Calculated properties

crystal, system, functional, remark, result
"(Zn, Zr)-codoped w-AlN with Zn on 16.7% and Zr on 16.7% of cation sites", "(0001) film, +3% biaxial strain, Al32Zn8Zr8N48 SQS cell, homogeneous polarization switching via the h-BN-like structure", DFT-r2SCAN, not checked against measurements, "transition-state energy for polarization switching, relative to the initial polar state 158.7 meV per formula unit; relative energy of the reversed state (initial state = 0, dopants not redistributed) -6.6 meV per formula unit; Ps = ΔP/2 along the c axis 102.2 μC/cm²"
"Hf0.75Zr0.25O2, polar orthorhombic Pca21 structure, O sublattice 6.25% vacant with no charge compensation", "zero external stress, single Hf24Zr8O60 SQS cell, concerted ferroelectric switching via tetragonal geometry", DFT-PBEsol, not checked against measurements, "transition-state energy for polarization switching, relative to the initial polar state 78.7 meV per formula unit; relative energy of the reversed state (initial state = 0, dopants not redistributed) 10.6 meV per formula unit; Ps = ΔP/2 along the c axis 56.7 μC/cm²"
polar orthorhombic (Pca21) ZrO2 with Nd on 6.25% of the cation sites and compensating vacancies on 1.56% of the O sites, "(001) film at 0% biaxial strain, one quasi-random Zr30Nd2O63 cell, uniform polarization reversal through the tetragonal structure", DFT-PBEsol, not checked against measurements, "transition-state energy for polarization switching, relative to the initial polar state 36.7 meV per formula unit; relative energy of the reversed state (initial state = 0, dopants not redistributed) 26.3 meV per formula unit; Ps = ΔP/2 along the c axis 47.4 μC/cm²"
"Hf0.5Zr0.5O2, polar orthorhombic Pca21 structure, O sublattice 1.56% vacant with no charge compensation", "(111)-oriented film at -2% epitaxial strain, biaxial, one Hf16Zr16O63 special quasirandom structure, uniform switching through the t-phase", DFT-PBEsol, not checked against measurements, "transition-state energy for polarization switching, relative to the initial polar state 51.3 meV per formula unit; relative energy of the reversed state (initial state = 0, dopants not redistributed) 2.5 meV per formula unit; Ps = ΔP/2 along the c axis 59.3 μC/cm²"
polar o-Hf0.5Zr0.5O2 with 6.25% of the cations replaced by Li and 4.69% of the O sites left vacant as compensation, "zero stress, single Hf15Zr15Li2O61 SQS, lowest-energy unconstrained switching path found, 32 f.u. reversed", DFT-PBEsol, not checked against measurements; the polar phase is strongly distorted, "transition-state energy for polarization switching, relative to the initial polar state 11.6 meV per formula unit"
polar o-HfO2 with 6.25% of the cations replaced by Sc and 1.56% of the O sites left vacant as compensation, "(111) film, -1% biaxial strain, one Hf30Sc2O63 SQS, lowest-barrier unconstrained switching path found, 32 f.u.", DFT-PBEsol, not checked against measurements, "transition-state energy for polarization switching, relative to the initial polar state 24.9 meV per formula unit"
polar o-HfO2 co-doped with cation-site Y (6.25%) and anion-site H (3.12%), "zero stress, single Hf30Y2O62H2 SQS, lowest-energy unconstrained switching path found, 32 f.u. reversed", DFT-PBEsol, not checked against measurements, "transition-state energy for polarization switching, relative to the initial polar state 46.2 meV per formula unit"
"(Mg, Ge)-codoped w-AlN with Mg on 16.7% and Ge on 16.7% of cation sites", "zero external stress, single Al32Mg8Ge8N48 SQS cell, concerted ferroelectric switching via layered hexagonal geometry", r2SCAN+rVV10, not checked against measurements, "transition-state energy for polarization switching, relative to the initial polar state 251.2 meV per formula unit; relative energy of the reversed state (initial state = 0, dopants not redistributed) -2.2 meV per formula unit; Ps = ΔP/2 along the c axis 132.8 μC/cm²"
"Pca21-phase HfO2 with lanthanum on 6.25% of its cation sites, 1.56% of its O sites vacant to compensate and a further 3.12% vacant without compensation", "zero external stress, single Hf30La2O61 SQS cell, concerted ferroelectric switching via tetragonal geometry", DFT (LDA), not checked against measurements; an electronic state is unsure; the tetragonal structure is distorted, "transition-state energy for polarization switching, relative to the initial polar state 85.5 meV per formula unit; relative energy of the reversed state (initial state = 0, dopants not redistributed) 59.9 meV per formula unit"
w-AlN with 12.5% of the cation sites occupied by Mg and 12.5% by Zr (dopants in fully substituted c-axis columns), "stress: 0, cell: Al36Mg6Zr6N48, polarization reversal path: lowest found without constraints, formula units switched: 48", HSE06 on r2SCAN+rVV10 geometries, not checked against measurements, "transition-state energy for polarization switching, relative to the initial polar state 68.7 meV per formula unit"
"Hf0.5Zr0.5O2:Sn (Pca2₁, Sn on 6.25% of cation sites)", "(001)-oriented film at -2% epitaxial strain, biaxial, one Hf15Zr15Sn2O64 special quasirandom structure, uniform switching through the t-phase", HSE06 on r2SCAN+rVV10 geometries, not checked against measurements, "transition-state energy for polarization switching, relative to the initial polar state 60.1 meV per formula unit"
"(Ca, Si)-codoped w-AlN with Ca on 16.7% and Si on 16.7% of cation sites", "(0001) film, 0% biaxial strain, Al32Ca8Si8N48 SQS cell, homogeneous polarization switching via the h-BN-like structure", DFT-r2SCAN, not checked against measurements, "transition-state energy for polarization switching, relative to the initial polar state 485.5 meV per formula unit; relative energy of the reversed state (initial state = 0, dopants not redistributed) -7.9 meV per formula unit; Ps = ΔP/2 along the c axis 127.1 μC/cm²"
Zn-doped wurtzite BeO with Zn on 8.33% of cation sites, "zero external stress, single Be44Zn4O48 SQS cell, concerted ferroelectric switching via layered hexagonal geometry", HSE06 on r2SCAN+rVV10 geometries, not checked against measurements, "transition-state energy for polarization switching, relative to the initial polar state 244.8 meV per formula unit"
"ZrO2:Sn (Pca2₁, Sn on 6.25% of cation sites)", "(111) film, -2% biaxial strain, one Zr30Sn2O64 SQS, lowest-barrier unconstrained switching path found, 32 f.u.", HSE06 on r2SCAN+rVV10 geometries, not checked against measurements, "transition-state energy for polarization switching, relative to the initial polar state 28.0 meV per formula unit"
"(Zn, Si)-codoped w-Al0.67Sc0.33N with Zn on 8.33% and Si on 8.33% of cation sites", "zero stress, single Al24Sc16Si4Zn4N48 SQS, lowest-energy unconstrained switching path found, 48 f.u. reversed", DFT (LDA), not checked against measurements, "transition-state energy for polarization switching, relative to the initial polar state 57.2 meV per formula unit"
"ZrO2:Ce (Pca2₁, Ce on 12.5% of cation sites)", "+2% biaxially strained (001) film, disorder represented by a single Zr28Ce4O64 SQS, concerted polarization flip, polar and spacer layers exchanging roles", HSE06 on r2SCAN+rVV10 geometries, "not checked against measurements; the path passes a structure below both polar states; may be too low, as this method's own top may lie elsewhere", "transition-state energy for polarization switching, relative to the initial polar state 4.3 meV per formula unit"